Simulation summary

| compound | system | functional | remark | reaction energy to the adsorbed products, relative to the separated reactants [eV] |
|---|---|---|---|---|
| amorphous MoO3 with 4.1 OH per nm² (a model of molybdenum's native oxide) | reaction Ru(tmm)(CO)3 → Ru(tmm)(CO)2* + CO (Ru(tmm)(CO)3 = tricarbonyl(trimethylenemethane)ruthenium) at a full inhibitor layer of pyridine (bound by pyridine → C5H4N* + H*; 2.0 per nm²), 1.46 nm² cell | r2SCAN+rVV10 | not checked against measurements; one patch of a glass that a learned potential made | 0.58 |